| Formula | Symmetry | Case | Method | Remark | Result | observed |
|---|---|---|---|---|---|---|
| the reaction Co(CH3C(O)CHC(CH2)O)(acac)2* → Co(acac)2* + CH3C(O)CHC(CH2)O* on Si-terminated CoSi2(111) | - | acac: acetylacetonate | harmonic transition-state theory on r2SCAN+rVV10//rev-vdW-DF2 | the same calculation in rev-vdW-DF2 missed its lab check on barriers; no saddle, as the path falls straight to the products | log10 of the reverse rate constant in s⁻¹ at 300 °C, per site at unit coverages 7.2 | - |
| aqueous conversion of [TeCl4(H2O)2] (octahedral, singlet) to [TeCl4(H2O)] (square pyramidal, singlet) | - | balanced by liquid water | ωB97M-V/SMD//B3LYP-D4 with no outer waters | not checked against measurements | standard Gibbs energy change (ΔG°, 25 °C) -7.5 kJ/mol | - |
| amorphous Si3N4 surface with 4.3 NH2 nm⁻² and 4.3 NH nm⁻² | - | reaction GeH4 → GeH3* + H* (with the H going to the surface's N, opening one of the surface's Si-N bonds), 1.16 nm² cell, gas at 10 Pa | transition-state theory on rev-vdW-DF2//r2SCAN+rVV10 | this method missed its lab check on sticking probabilities; its edge-sharing tetrahedra may be unusually reactive; one patch of a glass that a learned potential made; the slab has a lower form | Ea(from adsorbed state, 250 °C) in the Arrhenius rate law 0.98 eV; lg(k/s⁻¹) for the reaction starting from the adsorbed state, 250 °C 2.7; lg(k_rev/s⁻¹), T = 250 °C 6.8; log10 of forward reaction events per site per second at 250 °C, disregarding the reverse reaction -5.6 | - |
| Pca2_1 HfO2 (110) slab in vacuum (8 cation layers) | - | polar axis c, with 3 NH3 taken up on each face per 36 Å² cell | one-shot HSE06 on r2SCAN+rVV10 orbitals and geometries | not checked against measurements; some molecules are loosely bound and turn easily; sensitive to the arrangement of H; the k-mesh can miss a band edge | electron affinity from the bulk CBM, averaged over both surfaces -0.09 eV | - |
| ZnInGaO4 (indium gallium zinc oxide) | R3m | Ta_{Ga} defect, ordered model, charge +2, no free-carrier scattering, 1e20 defects/cm³, averaged over directions | PBEsol (partly with r2SCAN force constants) + T-matrix and Boltzmann transport | the same calculation in r2SCAN missed its lab check on dopants that give free carriers; the defect's scattering is probably a little low; the real, disordered material conducts heat much less well | phononic thermal conductivity kph at 200 K 29.6 W/mK; phononic thermal conductivity kph at 400 K 13.8 W/mK; phononic thermal conductivity kph at 600 K 9.02 W/mK | - |
| β-Ga2O3 (space group C2/m) doped with 3.2×10²¹ cm⁻³ Lu (8.33% substitution on the Ga sublattice) | - | periodic array of neutral dopants, site beside 6 O, at the undoped r2SCAN lattice, no spin-orbit coupling | HSE06 on r2SCAN geometries | not checked against measurements | CB group velocity divided by that of the pristine host, corrected for supercell folding and taken at the level one electron per impurity atom would reach 0.99; conduction-band unfolding weight at the nominal Fermi energy for one electron per impurity 92 %; Lu contribution to the conduction band at the energy reached by filling it with one electron per dopant 2.1 %; percentage contribution of the replaced atom to the undoped conduction band, at the level it would fill to if each dopant gave one electron 4.1 % | - |
| TiO2(110) (rutile, initially clean) + 2.6 HF(ads) per nm² | - | 1.15 nm² cell | r2SCAN+rVV10 | a rebuilt layer, which a real surface needn't reach; sensitive to the slab's thickness | mean net atomic charge (Bader) of added F with 1 Ti neighbours -0.64 e; mean F-Ti bond distance for added F coordinated to 1 Ti 1.798 Å | - |
| amorphous In-Ga-Zn oxide (In:Ga:Zn = 2:1:1) | - | Zn atom (neighbours O at 1.89, 1.94 and 1.98 Å; H at 1.67 Å; nearest metal Zn at 2.99 Å; 1.67 Å from the defect) at an O vacancy holding one H (charge -1; as H on metal; the missing O was bonded to 3 In and 1 Zn; nearest metals Zn at 1.8 Å, In at 2.2 Å, In at 2.7 Å, In at 2.8 Å and In at 3.4 Å) | LAK on r2SCAN geometries | such values missed their lab check; a learned potential made the glass; it may ionize in a larger cell; metals trap two of the electrons, and in HSE06 such forms are almost never as stable as charge +1 | electric quadrupole interaction constant C_Q(⁶⁷Zn) 14.1 MHz; asymmetry ηQ of the quadrupole coupling tensor 0.62 | - |
| amorphous fluorinated silicon oxide (SiOF) with 7 at.% fluorine (simulation cell Si36F8O68) | - | reaction Si-O + H2O → Si-OH + H-O of one molecule with one Si-O bond, at one 1.63 Å bond picked for a low transition state and for a low product, with the attacked Si bonded to 4 O, and the leaving O to 2 Si at an angle of 123° to the bond | r2SCAN+rVV10 | not checked against measurements; the glass is a bond-switching model | energy of the pre-reaction complex relative to the gas-phase molecule and the bare glass -0.42 eV | - |
| gaseous HfEt(NMe2)3⁻ | - | doublet, anion of: tris(dimethylamido)(ethyl)hafnium | ωB97X-D3(BJ) | the ion is at best metastable | Hirshfeld charge of the hafnium atom 0.48 e; net Hirshfeld charge on the Et ligand -0.34 e; q_min (Hirshfeld, one NMe2 ligand) -0.42 e; highest net Hirshfeld charge of any dimethylamide ligand -0.31 e; integrated spin density on the Hf atom (Hirshfeld partitioning) 0.67; Hirshfeld spin population on the ethyl ligand 0.04 | - |
| interstitial-type H defect near the boundary of non-crystalline Al2O3 on non-crystalline InGa3Zn2O8 | - | 1.9 Å into the amorphous Al2O3 from interface 1, bonded to 1 O at charge +1, bonded to 1 Ga at charge -1 | hybrid DFT (HSE06) | one site in one model; one charge is only metastable; the H stays a proton, with its electrons on the stack's own atoms; its depth differs with its charge; this method missed its lab check | 0/-1 CTL referenced to the VBM of amorphous InGa3Zn2O8 3.15 eV; separation between the amorphous InGa3Zn2O8 conduction-band edge and the 0/-1 trap level, EC − Et -0.29 eV; 0/-1 CTL referenced to the VBM of amorphous Al2O3 2.86 eV; separation between the amorphous Al2O3 conduction-band edge and the 0/-1 trap level, EC − Et 2.58 eV | - |
| dimerized Si(100) (2×1) fully covered by OH/H pairs, one per dimer, with the OH groups in line along one side of the row | - | C atom (in a molecule with no bond to the surface; bonded to 3 H and C; one of 2 alike) of intact adsorbed iPrOH, coverage 0.85 per nm² | r2SCAN on r2SCAN+rVV10 geometries | - | Bader effective charge of carbon in the ground state 0.07 e; Bader charge on core-ionised C, counting the hole's positive charge -1.14 e; increase in the adsorbate's Bader electron population with the core hole (an overestimate of the charge transfer) 0.06; initial-state C 1s CLS range over like atoms (max − min) 0.07 eV | - |
| isolated neutral Li–Mo atom pair | - | lowest electronic state found, relative to the separate atoms | scalar-relativistic r2SCAN | not checked against measurements | interatomic potential at 0.35 Å 791.3 eV; interatomic potential at 0.4 Å 564.1 eV; interatomic potential at 0.45 Å 408.8 eV; interatomic potential at 0.5 Å 301.9 eV; interatomic potential at 0.6 Å 173.7 eV; interatomic potential at 0.7 Å 106.2 eV | - |
| SiHN(C(CH3)(NCH3))(CH3) on Cu(111) | - | - | optB88-vdW//rev-vdW-DF2 | the same calculation in rev-vdW-DF2 missed its lab check | formation energy ΔEf with respect to gaseous CH4, NH3, SiH4 and H2 3.29 eV | - |
| 2H-tungsten diselenide | - | Sn_{Se} defect | DD-RSH-CAM | a charge may not be stable | (+/0) thermodynamic transition level above the valence band edge 0.09 eV; (+/0) thermodynamic transition level below the conduction band edge 1.42 eV | - |
| one Pd atom on free-standing monolayer 1H-NbS2 with two S vacancies, one in each face and as close as they can be | - | - | rev-vdW-DF2 | not checked against measurements | energy barrier for passing through the monolayer from the landing site 1.36 eV | - |
| phosphosilicate glass (PSG) with P:Si = 1:8 (Si32P4O74 model) | - | reaction P-O + NH3 → P-NH2 + H-O of one molecule with one P-O bond, at one 1.59 Å bond picked for a low transition state, with the attacked P bonded to 4 O, and the leaving O to 2 P at an angle of 132° to the bond | PBE0-D3(BJ) on r2SCAN+rVV10 geometries | the glass is a bond-switching model | calculated gamma-point energy gap of the simulation cell before exposure to the molecule 7.79 eV; calculated cell bandgap at the Γ point with the molecule adjacent, prior to reaction 6.67 eV; calculated Γ-point band gap of the product supercell 7.38 eV | - |
| clean Mo(110) | - | surface Mo atom (bonded to 10 Mo, and to C and Ga of the adsorbate; 0.1 Å above the adsorbate-free surface's top heavy atom; one of 2 alike) beside the adsorbed product of the step GaMe3 → GaMe2* + Me*, coverage 0.89 per nm² | r2SCAN on r2SCAN+rVV10 geometries | the product may have lower forms | Bader effective charge of molybdenum in the ground state 0.24 e; Bader charge on core-ionised Mo, counting the hole's positive charge -0.22 e; initial-state Mo 3d5/2 CLS range over like atoms (max − min) 0.08 eV | - |
| anti-ThCr2Si2-type La2BiO2 | - | r2SCAN structure | r2SCAN + SOC + Boltzmann transport with a constant mean free path | the same calculation in r2SCAN missed its lab check; so anisotropic that a polycrystal's value can lie far from the mean; numerically unsure, as it hardly conducts in one direction | apparent carrier concentration from the magnitude of the mean Hall coefficient at 295 K 0.514 ×10²² cm⁻³ | - |
| clean W(110) | - | Cl atom (bonded to 3 W of the surface; one of 3 alike) of reacted Si2Cl6 (split into ClSi (on W), Cl2Si (on W) and 3 × Cl (on W)), coverage 0.88 per nm² | PBEsol ΔSCF on r2SCAN+rVV10 geometries | not checked against measurements; other products may be lower | Cl 2p3/2 XPS chemical shift referenced to Cl bonded to Si in the free Si2Cl6 molecule after addition of the adsorbate-free surface's work function -1.81 eV | - |
| Ru(CH2C(CH)CH2)(CO)3 adsorbed on Ru(0001) precovered with 12.6 O per nm² | - | 1.59 nm² cell | RPBE//rev-vdW-DF2 | the same calculation in rev-vdW-DF2 missed its lab check on clean surfaces | formation energy (reference phases: Ru(s), CH4(g), H2O(g), H2(g)) 14.01 eV | - |
| gaseous ReF5⁺ | - | doublet, cation of: rhenium pentafluoride | ωB97X-D3(BJ) | - | Hirshfeld charge of the rhenium atom 1.20 e; lowest F Hirshfeld atomic charge -0.09 e; maximum Hirshfeld atomic charge q_max(F) 0.01 e; integrated spin density on the Re atom (Hirshfeld partitioning) 0.72; lowest Hirshfeld spin population (Nα − Nβ) on one F atom -0.01; highest Hirshfeld spin population among the fluorine atoms 0.10 | - |
| α-germanium | - | Fe_{i} defect | DD-RSH-CAM | an unsure finite-size correction; a lower state may be missing; a charge may not be stable; this method missed its lab check on levels | FWHM at room temperature of the luminescence from electron capture by a centre of charge +2 0.13 eV | - |
| ZrSi2 (zirconium disilicide) | Cmcm | (001) slab, axes: 3.7 × 14.8 × 3.7 Å | r2SCAN+rVV10//rev-vdW-DF2 | not checked against measurements | work function 4.41 eV | ZrSi2 (Cmcm): work function = 3.9 eV (approximate mid-value of reported values) |